crystal & space group & case & functional & remark & result \\
\hline
MgAuP & P6_3/mmc & - & HSE06 hybrid DFT & - & density of states within about 0.2 eV of the Fermi level 0.070 states/eV per atom \\
Ca6Mg2N & Fm-3m & - & BEEF-vdW & - & density of states within about 0.2 eV of the Fermi level 0.877 states/eV per atom \\
Cr3Ni & Cmmm & - & HSE06 hybrid DFT & - & density of states within about 0.2 eV of the Fermi level 0.599 states/eV per atom; mean Fermi velocity 4.627 10⁵ m/s \\
SnSiC2 & R3m & in the GeSiC2 lattice & rev-vdW-DF2 & - & density of states within about 0.2 eV of the Fermi level 0.122 states/eV per atom \\
Ti2VMoC4 & C2/m & - & r²SCAN+D3(BJ) & - & density of states within about 0.2 eV of the Fermi level 0.383 states/eV per atom \\
Pd4InSn2Sb & I4/mmm & in the Au4InSn2Sb lattice & DFT (PBEsol) & doubtful & density of states within about 0.2 eV of the Fermi level 0.606 states/eV per atom \\
rutile-type ruthenia & - & biaxial ε_∥ = -0.5%, (110) plane & WC & - & density of states within about 0.2 eV of the Fermi level 0.585 states/eV per atom \\
Co3CuSn4 & P3m1 & - & DFT-LDA & - & density of states within about 0.2 eV of the Fermi level 1.149 states/eV per atom; spin polarisation near the Fermi level -49.30 %; largest spin moment on one atom 1.540 μB \\
Sc2C (discandium carbide) & P-3m1 & at p = 16 GPa & LAK & - & density of states within about 0.2 eV of the Fermi level 0.539 states/eV per atom; mean Fermi velocity 2.240 10⁵ m/s \\
Mg4HgTe5 & R-3m & - & revTPSS & - & density of states within about 0.2 eV of the Fermi level 0.202 states/eV per atom \\
In4NPAs2 & P3m1 & at p = 2 GPa & HSE06 hybrid DFT & - & density of states within about 0.2 eV of the Fermi level 0.048 states/eV per atom \\
TaW5Mo4 & P4/mmm & (001) biaxial strain, ε_∥ = +3%, ε_⊥ = 0 & rSCAN & doubtful & density of states within about 0.2 eV of the Fermi level 0.526 states/eV per atom \\
TiNb3CN3 & R3m & -3% biaxial strain in the (10-10) plane & DFT (PBEsol) & - & density of states within about 0.2 eV of the Fermi level 0.395 states/eV per atom; energy relative to the unstrained cell 36.01 meV/atom; mean in-plane stress, positive in tension -18.96 GPa \\
Ti2VSi2 & P4/mbm & - & DFT-LDA & - & density of states within about 0.2 eV of the Fermi level 0.564 states/eV per atom \\
PdPtNi6 & P-6m2 & ferromagnetically ordered & DFT (PBEsol) & - & density of states within about 0.2 eV of the Fermi level 1.858 states/eV per atom; spin polarisation near the Fermi level -80.11 %; largest spin moment on one atom 0.699 μB \\
ZrNbSi2Bi2 & P4mm & - & r2SCAN meta-GGA & - & density of states within about 0.2 eV of the Fermi level 0.307 states/eV per atom; shear modulus (Hill average) 77.49 GPa; Young's modulus (Hill average) 187.9 GPa; elastic constant C11 191.3 GPa; elastic constant C12 70.44 GPa; elastic constant C13 73.26 GPa \\
V3Te2Se4 & Cm & -2% strain applied along the [010] axis & optB88-vdW & - & density of states within about 0.2 eV of the Fermi level 0.570 states/eV per atom \\
Y8Pd & P-62m & -2.4% biaxial strain in the (0001) plane, other dimensions held & DFT-LDA & - & density of states within about 0.2 eV of the Fermi level 1.237 states/eV per atom \\
CdI2-type zirconium(IV) telluride & - & -1.6% strain applied along the [1-100] axis & rev-vdW-DF2 & - & density of states within about 0.2 eV of the Fermi level 0.336 states/eV per atom; mean Fermi velocity 4.946 10⁵ m/s; energy relative to the unstrained cell 1.568 meV/atom; uniaxial stress, positive in tension -1.033 GPa \\
MoWS6 & P4mm & - & r2SCAN meta-GGA & - & density of states within about 0.2 eV of the Fermi level 0.221 states/eV per atom \\
Co4ZnSi3 & R3 & - & r2SCAN meta-GGA & - & density of states within about 0.2 eV of the Fermi level 0.239 states/eV per atom; spin polarisation near the Fermi level -29.68 %; largest spin moment on one atom 0.684 μB \\
In2Al3N4Sb & Imm2 & - & optB88-vdW & - & density of states within about 0.2 eV of the Fermi level 0.194 states/eV per atom \\
Cu2RhAl3 & P4/mmm & - & r2SCAN meta-GGA & - & density of states within about 0.2 eV of the Fermi level 0.329 states/eV per atom \\
TiTa2VC3 & R3m & - & optB88-vdW & - & density of states within about 0.2 eV of the Fermi level 0.638 states/eV per atom \\
CrIr5As & P4/mmm & on the lattice of CrPt5As & WC & - & density of states within about 0.2 eV of the Fermi level 0.682 states/eV per atom; spin polarisation near the Fermi level 25.47 %; largest spin moment on one atom 1.079 μB \\
HgSiSe & P3m1 & at 2 GPa & WC & - & density of states within about 0.2 eV of the Fermi level 0.303 states/eV per atom; mean Fermi velocity 8.456 10⁵ m/s \\
CsCl-type lead monotelluride & - & at p = 3 GPa & DFT-LDA & - & density of states within about 0.2 eV of the Fermi level 0.640 states/eV per atom; mean Fermi velocity 7.557 10⁵ m/s \\
1T-palladium ditelluride & - & - & MGGAC & - & density of states within about 0.2 eV of the Fermi level 0.448 states/eV per atom; mean Fermi velocity 5.966 10⁵ m/s \\
Mn3Fe2Ni2 & Imm2 & - & DFT (PBEsol) & doubtful & density of states within about 0.2 eV of the Fermi level 1.126 states/eV per atom; spin polarisation near the Fermi level 12.20 %; largest spin moment on one atom 2.037 μB \\
AlSi4Mo5 & P4/mmm & - & r2SCAN meta-GGA & - & density of states within about 0.2 eV of the Fermi level 1.065 states/eV per atom \\
LaOs2Cd2C & P4/mmm & - & DFT (PBEsol) & - & density of states within about 0.2 eV of the Fermi level 0.652 states/eV per atom \\
NbMn2Te6 & C2/m & - & r²SCAN+rVV10 & - & density of states within about 0.2 eV of the Fermi level 0.555 states/eV per atom; spin polarisation near the Fermi level 3.57 %; largest spin moment on one atom 3.321 μB \\